Computed values

According to r²SCAN molecular dynamics, one impact of a neutral 25 eV H atom on a-SiO₂ with F (reconstructed) (projectile launched perpendicular to the surface, aimed to miss fluorine 1.4 Å deep by 0.56 Å and silicon 2.3 Å deep by 0.92 Å, 0 K substrate, depths taken from the highest host atom, negative above it) (remark: one trajectory, not a mean; a learned potential made the glass) has an instantaneous separation r between the projectile and its nearest neighbour at 0.1 fs of 2.85 Å, an instantaneous separation r between the projectile and its nearest neighbour at 1 fs of 2.23 Å, an instantaneous separation r between the projectile and its nearest neighbour at 2 fs of 1.63 Å, an instantaneous separation r between the projectile and its nearest neighbour at 2.9 fs of 1.07 Å, an instantaneous separation r between the projectile and its nearest neighbour at 3.9 fs of 0.68 Å and an instantaneous separation r between the projectile and its nearest neighbour at 5.1 fs of 1.02 Å.
At the ωB97M-V/SMD//B3LYP-D4 level, the third TS of the aqueous SiF₃-NHBH₂ + HF reaction (Si-N bond-breaking pathway, cluster model of SiBN) (3 further explicit waters, etchant at 1 mol/L, associative path; at this point: Si-N breaks) shows a Wiberg bond order between the central Si and the leaving N of 0.17, an intrinsic atomic orbital partial charge on the central silicon atom of 2.15 e and a partial charge on the leaving nitrogen from intrinsic atomic orbital analysis of -0.81 e.
According to rev-vdW-DF2//r²SCAN+rVV10, the reaction Al* + F* + Hacnac(g) → Al(acnac)* + HF(g) (acnac = 4-iminopent-2-en-2-olate) at a top Al atom (originally bonded to 6 F) on 6-fold site of α-AlF₃(011̄2) (cell area 1.92 nm²) (remark: not checked against measurements) has a ΔE_uptake of the ligand of -0.81 eV.
According to HSE, H_i in a-In-W-O (In:W = 14:1) (model 3 (156 atoms/cell)) (remark: a learned potential made the glass; not checked against measurements; the RPA puts such levels lower in energy; the trap may ionise in a larger cell) has an E_C − ε(+1/-1) with each charge state at its lowest-energy site of -0.98 eV.
According to rev-vdW-DF2//r²SCAN+rVV10, the reaction Ga(C2H5)3(g) + H* → Ga(C2H5)2* + C2H6(g) (exchange with a surface group; the molecule's C atom bonds to the surface group's H atom, and the rest of the molecule stays on the surface) at a surface P atom on H-covered GaP(001)-2×2 (dimers with one H each, 1.18 nm² simulation cell) (remark: not checked against measurements; includes a rearrangement after desorption) has a desorption energy of the gas-phase product of -0.09 eV.
At the HSE06 on r²SCAN geometries level, an O atom (bonded to 1 Ga and 2 Zn at 1.82 to 1.93 Å) in a-GaZnO (Ga:Zn = 1:2) (non-defective cell, melt-quench realization 6) (remark: such values missed their lab check; a learned potential made the glass; the sign means little, as η is near 1) shows a C_Q(¹⁷O) of 4.91 MHz.
According to harmonic transition-state theory on RPBE//rev-vdW-DF2, AlI₃* → AlI₂* + I* on Ta-precovered, Al-terminated Al₃Ta(110) (17.9 Ta/nm²) (A = 1.4 nm²) (remark: an adsorbed state may be short-lived; it may split as it lands; may be too fast, as any rise to the separated fragments isn't counted; further bonds break past the saddle) has a log10 of the forward rate constant in s⁻¹ at 200 °C of 11.7, a log10 of the forward rate constant in s⁻¹ at 300 °C of 11.8 and a log10 of the forward rate constant in s⁻¹ at 400 °C of 11.9.
According to DD-PBE0 on HSE06 geometries, Sc on Hf's site next to a vacancy of O in monoclinic HfO2 in P21/c (charge 0, spin 1/2, on the O site with 3 Hf at a mean 2.08 Å, about C1 symmetry, nucleus: O with 2 Hf at 2.02 to 2.04 Å and 1 Sc at 2.12 Å, 3.65 Å from the atom with the most spin) has an isotropic part of the ¹⁷O hyperfine tensor of -9.04 MHz, an electron–nuclear dipolar coupling constant T for ¹⁷O (A∥ = A_iso + 2T) of -2.41 MHz, a C_Q(¹⁷O) of 0.83 MHz and a site spin magnetisation (Voronoi-cell integration) of 0.035 electrons.
According to HSE, a Fe-for-Ga substitution adjacent to interstitial N (Fe_{Ga}–Nᵢ) in hexagonal GaN (net magnetization 4 μB (q = +2), 3 μB (q = +1)) (remark: may be a broken-symmetry spin state; other motions may carry the capture; such barriers missed their lab check, and real ones can be far lower) has a nonradiative electron capture barrier in the Marcus approximation, charge state +2 before capture of 0.93 eV.
At the r²SCAN level, a Mg-for-Si substitution adjacent to a vanadium-for-Si substitution in 4H-SiC (4H polytype, charge -2, C1 symmetry, local vibrational mode: the highest of 4, mostly of atoms other than the defect's Mg, in a phonon gap) (remark: its lab check passed, but had no case like this) shows a mode frequency (harmonic) of 707 cm-1 and a harmonic frequency with ²⁶Mg replacing ²⁴Mg at the defect's Mg site of 706 cm-1.
At the PBEsol ΔSCF on r²SCAN+rVV10 geometries level, a C atom (bonded to 3 H and N; one of 4 alike) of intact adsorbed SiMe2(NMe2)2 on clean h-La₂O₃(0001) surface (areal coverage of 0.83 per square nanometer) (remark: not checked against measurements; a little less sure, as it converged slowly) shows a C 1s CLS (ref.: C bonded to 3 H and 1 N in BDMADMS gas) of -1.30 eV.
At the detailed balance with unit sticking on RPBE//rev-vdW-DF2 level, CH₃I on the Al-terminated (101̄1) surface of Ni₂Al₃ (remark: the same calculation in rev-vdW-DF2 missed its lab check on binding energies) shows a log₁₀ of the desorption rate coefficient in s⁻¹ at 200 °C of 13.0, a log₁₀ of the desorption rate coefficient in s⁻¹ at 300 °C of 13.2 and a log₁₀ of the desorption rate coefficient in s⁻¹ at 400 °C of 13.3.
At the r²SCAN+rVV10 level, a self-standing CeO₂(111) film of 5 cationic layers derived from the bulk Fm-3m fluorite structure (2 Cl in place of one O, substitution density 1 per 51 Å² on each surface) (remark: not checked against measurements) shows a mean QTAIM charge of the cations in cation plane 1 from the surface (top and bottom averaged) of 2.36 e, a mean QTAIM charge of the cations in cation plane 2 from the surface (top and bottom averaged) of 2.39 e and a mean QTAIM charge of the cations in cation plane 3 from the surface (top and bottom averaged) of 2.39 e.
According to LAK on r²SCAN geometries, an O atom (bonded to 2 In and 2 Zn; 2.62 Å from the defect) at interstitial H (charge +1; as a hydroxyl; nearest metals In at 2.6 Å, Ga at 2.6 Å, In at 2.7 Å, In at 3.1 Å and In at 3.2 Å) in amorphous In-Ga-Zn oxide (In:Ga:Zn = 2:1:3) (remark: such values missed their lab check; a learned potential made the glass; includes a lasting rearrangement of the glass) has a C_Q(¹⁷O) of 2.80 MHz.
According to r²SCAN on r²SCAN+rVV10 geometries, a surface Ru atom (bonded to 9 Ru, and to Hf of the adsorbate; 0.1 Å below the adsorbate-free surface's top heavy atom) beside intact adsorbed Hf(OiPr)4 on adsorbate-free Ru(0001) (areal coverage of 0.63 per square nanometer) has a net Bader charge of the ruthenium atom in the ground state of -0.38 e and a QTAIM charge of Ru in the presence of the core hole, including the hole's charge of -0.64 e.
According to r²SCAN, a Zn atom (bonded to 3 O and 1 H; to 4 O without the defect; 1.94 Å from the defect) at an O vacancy holding two H (charge +2; as one H on metal and a hydroxyl; the missing O was bonded to 1 In and 3 Zn; nearest metals Zn at 1.9 Å, Zn at 2.0 Å, In at 2.2 Å, Zn at 2.2 Å and Zn at 2.8 Å) in a-InZnO (In:Zn = 1:2) (remark: such values missed their lab check; a learned potential made the glass) has a ⁶⁷Zn quadrupole coupling constant (C_Q) of 36.6 MHz and an electric-field-gradient (EFG) asymmetry η of 0.83.
According to LAK on r²SCAN geometries, a Zn atom (with a share of the trapped electrons; neighbours O at 1.94 and 1.99 Å; H at 1.88 Å; nearest metal Zn at 2.76 Å; 1.88 Å from the defect) at an O vacancy holding one H (charge -1; as H on metal; the missing O was bonded to 1 In and 2 Zn; nearest metals Zn at 1.8 Å, In at 2.4 Å, Zn at 2.4 Å, In at 3.4 Å and Zn at 3.7 Å) in a-InZnO (In:Zn = 1:1) (remark: such values missed their lab check; a learned potential made the glass; it may ionize in a larger cell; metals trap two of the electrons, and in HSE06 such forms are almost never as stable as charge +1) has a ⁶⁷Zn quadrupole coupling constant (C_Q) of 15.2 MHz and an electric-field-gradient (EFG) asymmetry η of 0.75.
According to ωB97X-D3(BJ), the gas-phase silylation Sc(acac)3 + SiH4 → Sc(SiH3)(acac)2 + Hacac (Hacac: acetylacetone (enol), acac: acetylacetonate) has an entropy change of the reaction at 298 K and 1 bar of 66.0 J/(mol K) and a zero-point vibrational energy contribution to the heat of reaction of 6.8 kJ mol⁻¹.
At the GGA-PBEsol level, the polar Pca2₁ phase of Hf₀.₅Zr₀.₅O₂ with 3.12 cat.% Al and H on 1.56% of anion sites (zero external stress, single Zr₁₆Hf₁₅AlO₆₃H SQS cell, concerted ferroelectric switching by O migration across the cation layers via Pbcm) (remark: not checked against measurements) shows a polarisation switching barrier of 147.8 meV per formula unit, a ΔE between final and initial polarization states, E_final − E_initial, with dopants kept on their original sites of 16.7 meV per formula unit and a spontaneous polarisation along c, taken as half the switched charge of 69.5 μC cm⁻².
According to rev-vdW-DF2, *Ir(CH₂CHCH₂)(CO)₃ → *Ir(CH₂CCH₂)(CO)₃ + *H on CH₂CHCH₂*-precovered Ir(211), 2.2 CH₂CHCH₂* nm⁻² (A = 1.82 nm²) (remark: this method missed its lab check on clean surfaces' barriers; it may split as it lands) has an E_a from the adsorbed reactant of 0.30 eV.
At the HSE06 on r²SCAN geometries level, the metal with the most spin at an O vacancy holding one H (charge 0; with one electron trapped on metals) in a-InGaZnO₄ (low density, 5.53 g/cc) (remark: not checked against measurements; a learned potential made the glass; this method's Ga and In couplings were 30 to 70% too small in two measured radicals; the isotropic part lacks core polarization; such forms are almost never the stable ones; most sites may ionize in a larger cell; some sites aren't minima in HSE06) shows an A_iso for ¹¹⁵In (mean, 21 In sites) of 5100 MHz, a minimum ¹¹⁵In a_iso across the 21 sites where that metal is indium of 2587 MHz, a ¹¹⁵In isotropic hyperfine constant A_iso (highest of the 21 sites at which that atom is In) of 8928 MHz, a scatter (1σ) of the isotropic ¹¹⁵In hyperfine coupling over 21 sites where that is In of 1642 MHz and a ¹¹⁵In A_iso, averaged over the 8 sites where it is bonded to 4 O of 4772 MHz.
At the r²SCAN-D4//ωB97X-D3(BJ) level, the gas-phase dissociative ionization e⁻ + RhCp(NCMe) → RhCp⁺ + MeCN + 2 e⁻ (NCMe: acetonitrile) (remark: not checked against measurements) shows a reaction threshold energy from thermochemistry at 0 K of 8.40 eV.
According to r²SCAN+rVV10, the etch step *Zn + *OH + HBr(g) → *Zn-Br + H2O(g) (HBr turning OH into H2O; once the site has reacted with 1 HBr) on bare wurtzite ZnO(10-10) (1.34 nm² cell) has a zero-point vibrational energy (ZPVE) correction to the reaction energy, with reactants and products at infinite separation of 0.04 eV.
At the r²SCAN level, a C-for-As substitution (CAs) in cubic BAs (charge -1, Td symmetry, local vibrational mode: the 4th highest of 4, 3-fold degenerate, in a phonon gap) shows a fractional contribution of the defect's carbon atom to the kinetic energy of the mode of 0.31, a maximum kinetic energy distribution (KED) fraction among the 4 boron atoms 1.73 Å from the defect's carbon of 0.14, a kinetic energy fraction of the mode localized on the 2nd largest contributor of the 4 B neighbors at 1.73 Å from the defect C of 0.14, a fraction of the mode's kinetic energy on a B atom 1.73 Å from the defect's C atom (3rd largest fraction among 4 such atoms) of 0.13 and a fraction of the mode's kinetic energy on a B atom 1.73 Å from the defect's C atom (4th largest fraction among 4 such atoms) of 0.13.
At the r²SCAN level, an O atom (bonded to 2 In and 1 Zn; 3.19 Å from the defect) at an O vacancy holding two H (charge 0; as two H on metals; the missing O was bonded to 2 In and 2 Zn; nearest metals Zn at 1.9 Å, In at 2.2 Å, In at 2.5 Å, Zn at 2.7 Å and Zn at 3.6 Å) in a-InZnO (In:Zn = 1:5) (remark: such values missed their lab check; a learned potential made the glass) shows a C_Q(¹⁷O) of 5.02 MHz and an electric-field-gradient (EFG) asymmetry η of 0.39.
According to r²SCAN, a near-interface Si vacancy in SiO₂/Si₀.₅Ge₀.₅(001) with the Si₀.₅Ge₀.₅ strained to match Si (distance into Si₀.₅Ge₀.₅ from interface 1: 7.9 Å, first coordination shell of 2 Ge and 2 Si) (remark: one site in one model; one charge is only metastable; the defect moves or rebonds away from this site; the same calculation in HSE06 missed its lab check) has a (-2/-3) charge transition level above the VBM of Si₀.₅Ge₀.₅ of 0.80 eV.
At the transition-state theory on r²SCAN+rVV10 with PBEsol's prefactor level, a single Hf adatom at a triangular-microfacet step edge (B step) on the (0001) face of Ti (remark: this method missed its lab check on barriers; the adatom is metastable, as it's lower once it enters or rearranges the surface) shows a hopping rate per path for step descent at 25 °C of 2.4e-13 s⁻¹, a hopping rate per path for step descent at 100 °C of 2.2e-08 s⁻¹, a hopping rate per path for step descent at 250 °C of 0.0099 s⁻¹ and a hopping rate per path for step descent at 400 °C of 13 s⁻¹.
At the HISS level, an S vacancy with added 2 H near the interface of amorphous HfO2 on monolayer MoS2 (1.5 Å into the monolayer MoS2 from interface 1) (remark: one site in one model; the passivant doesn't stay bonded at the defect; a broken-symmetry spin state; its depth differs with its charge; the same calculation in HSE06 missed its lab check) shows an energy separation from the monolayer MoS₂ VBM up to the (+1/0) transition level of 1.91 eV.
At the rev-vdW-DF2 level, an adsorbed molybdenum cluster of 2 atoms on clean monoclinic WO₃(001) (best structure from the search, no reaction with the substrate) (remark: the same calculation in r2SCAN+rVV10 missed its lab check; an atom lies within the surface; may include a change of the surface itself; rests on an intact structure that is metastable against reacting with the surface) shows an E_b/n relative to isolated adatoms (positive = attractive) of -0.27 eV and an adatom detachment energy (one atom, final state an isolated adatom) of -0.54 eV.
At the DD-PBE0 on HSE06 geometries level, a Ca-for-Ga substitution adjacent to a Li-for-Ga substitution (CaGa–LiGa) in monoclinic Ga₂O₃ (charge -2, spin 1/2, on the Ga site with 4 O at a mean 1.84 Å and the Ga site with 6 O at a mean 2.00 Å, about C1 symmetry, nucleus: O with 1 Ga at 1.93 Å, 1 Li at 1.95 Å and 1 Ca at 2.28 Å, with the most spin) shows an isotropic part of the ¹⁷O hyperfine tensor of -42.4 MHz, an electron–nuclear dipolar coupling constant T for ¹⁷O (A∥ = A_iso + 2T) of -132 MHz, a C_Q(¹⁷O) of -15.8 MHz and a site spin magnetisation (Voronoi-cell integration) of 0.907 electrons.
According to r²SCAN, an O atom (bonded to 4 In at 2.09 to 2.35 Å) (the higher in coupling of 2 such) in amorphous In-Zn oxide (In:Zn = 2:1) (defect-free, quenched sample 7) (remark: such values missed their lab check; a learned potential made the glass) has a C_Q(¹⁷O) of 2.31 MHz and an electric-field-gradient (EFG) asymmetry η of 0.84.
According to harmonic transition-state theory on optB88-vdW//rev-vdW-DF2, SiHCl₃* → SiHCl₂* + Cl* on I-precovered, Si-terminated TaSi₂(101̄2) (6.5 I/nm²) (A = 1.53 nm²) (remark: the same calculation in rev-vdW-DF2 missed its lab check on clean surfaces' barriers; the surface itself rearranges; the layer rearranges into a higher form than its reference, and a lower one may exist; an adsorbed state may be short-lived; the search may have missed a lower arrangement of the layer) has a 300 °C reverse rate constant per site at unit coverages, log10(k/s⁻¹) of -1.8.